interstitial H near the HfSiO₄/Si(001) interface, 0.1 Å into the amorphous HfSiO4 from interface 2, the lower (001) face of Si against HfSiO4, bonded to 2 Si at charge +1, bonded to 1 Si at charge -1 by TASK (remark: one site in one model; shallow levels aren't counted) -> stable charge with the Fermi level at the VBM of Si 1 e, stable charge with the Fermi level at the CBM of Si -1 e